Calculated properties

When the reaction Nb-O + NH3 → Nb-NH2 + H-O of one molecule with one Nb-O bond in Nb$_{2}$O$_{5}$ with an amorphous structure (at one 2 Å bond picked as typical, with the attacked Nb bonded to 6 O, and the leaving O to 2 Nb at an angle of 148° to the bond, in the product) is calculated with r2SCAN+rVV10 (remark: a learned potential made the glass; other bonds change too; the attacked bond doesn't fully break), the distance of the departing oxygen atom from the attacked niobium atom is 2.26 Å, the d(Nb–N) between the attacked atom and the N from the molecule is 2.21 Å, the distance of the transferred hydrogen atom from the molecule's nitrogen atom is 2.73 Å and the distance between the leaving O and the transferred H is 0.98 Å.
We ran r2SCAN+rVV10 on the band of the umbrella of CH3 bonded to N (mixed with the antisymmetric deformation of CH3 bonded to Si; 2 modes per cell) at the reacting site after the step SiMe3* → SiMe2* + Me* (earlier: SiMe3(NMe2) dissociates at its bond to NMe2) on bare Ru(0001) surface (1.0 nm² cell) (remark: such values missed their lab check in r2SCAN+rVV10; the product may have lower forms) and found that its mean harmonic wavenumber weighted by IR intensity is 1440 cm^-1 and its harmonic wavenumber ν̃ of the deuterated analogue (D instead of H) is 1048 cm^-1.
When an In atom (bonded to 4 O at 2.06 to 2.14 Å) in glassy In$_{2}$O$_{3}$ (defect-free, quenched sample 6) is calculated with HSE06 on r2SCAN geometries (remark: such values missed their lab check, which had only other elements; a learned potential made the glass), the QCC C_Q for In-115 is 248 MHz.
When Y on Al's site next to interstitial O in α-Al2O3 (R-3c) (charge +2, spin 1, about C1 symmetry, nucleus: O with 3 Al at 1.88 to 2.00 Å and 1 O at 2.16 Å, with the most spin) is calculated with HSE06 hybrid DFT, the a$_{iso}$(¹⁷O) is -25.9 MHz, the uniaxial hyperfine constant b of the oxygen-17 nucleus (A∥ = a + 2b) is -54.6 MHz, the quadrupolar coupling constant χ of oxygen-17 is -11.1 MHz, the EFG asymmetry parameter η is 0.29, the ∫(ρ↑ − ρ↓) dV over the atom's Voronoi cell is 0.674 electrons and the s-orbital spin population in the atom's PAW sphere is 0.011 electrons.
When an N atom (bonded to 1 N at 1.40 Å and 3 Ti at 2.01 to 2.07 Å; 2.6 Å from the defect's centre; in the electrode's outer plane) at interstitial O (0.3 Å into the electrode from the electrode's outer plane) in a stack of m-HfO$_{2}$(010) with TiN(001) top and bottom electrodes and 7.5 additional O atoms per nm² is calculated with PBEsol ΔSCF on r2SCAN geometries (remark: atoms' shifts narrowly missed their lab check; one small model of the interface; includes a wider rearrangement of the stack; atoms move off their sites), the N 1s binding energy shift with respect to the same atom without the defect is 1.39 eV, the N 1s chemical shift due to initial-state effects, relative to the same atom in the defect-free system is 0.92 eV and the ΔE$_{B}$^final(N 1s), screening term only, vs. the same atom without the defect is 0.47 eV.
We ran r2SCAN meta-GGA on a Zn atom (bonded to 4 O; 3.29 Å from the defect) at an O vacancy (charge 0; the missing O was bonded to 3 In; nearest metals In at 2.0 Å, In at 2.3 Å, In at 2.6 Å, Zn at 3.2 Å and Zn at 3.3 Å) in amorphous In-Zn-O with In:Zn = 1:1 (remark: such values missed their lab check; a learned potential made the glass; it may ionize in a larger cell; the sign means little, as η is near 1) and found that its ⁶⁷Zn NQCC (C_Q) is 26.9 MHz and its EFG asymmetry parameter η is 0.97.
We ran HSE06 on r2SCAN+rVV10 geometries on calcium-doped ZrO$_{2}$ in the polar Pca2_1 phase, Ca on 6.25% of cation sites with compensating V_O on 3.12% of O sites ((001) film at 0% biaxial strain, one quasi-random Zr30Ca2O62 cell, lowest unconstrained path found for polarization reversal in 32 formula units) (remark: not checked against measurements; the polar phase is strongly distorted) and found that its ΔE$_{sw}$ (switching barrier) is 59.0 meV per formula unit.
We ran r2SCAN+rVV10 on the etch step *GaF + HF(g) → *GaF-F + H (on 1 P) (HF splitting its H-F bond; once the site has reacted with 1 HF) on bare (110) facet of GaP (1.25 nm² cell) and found that its Bader charge on the reacting Ga atom in the transition state is 1.46 e, its Bader charge on the reacting P atom in the transition state is -0.70 e, its Bader charge on the reacting F atom in the transition state is -0.76 e and its Bader charge on the reacting H atom in the transition state is 0.24 e.
We ran r2SCAN meta-GGA on Hf (P63/mmc) (in shear on (0001) along [1-100], other stresses relaxed) and found that its minimum eigenvalue of the acoustic tensor at 14% shear strain is 11.8 GPa.
We ran RPBE on an isolated Pt adatom at the A step of stepped Al(111) (square microfacet) (remark: the adatom is metastable, as it's lower once it enters or rearranges the surface) and found that its adatom energy at the step bottom relative to the terrace is -0.952 eV.
We ran HSE06 at r2SCAN's lattice on a defect pair of C substituting for N and C substituting for N in wurtzite AlN (charge +3, Cs symmetry, local vibrational mode: the only one, mainly a stretch of C-C) and found that its harmonic frequency is 1501 cm^-1.
We ran LAK on r2SCAN geometries on germanium (space group Fd-3m) substitutionally doped with sulfur to 3.4×10²⁰ atoms/cm³ (0.781 atomic percent) (periodic array of neutral dopants, at the undoped r2SCAN lattice, no spin-orbit coupling, conduction band edge taken at L) (remark: not checked against measurements; its carriers are neither clearly free nor bound) and found that its theoretical energy gap change due to doping, between the band edges of host character is 0.051 eV.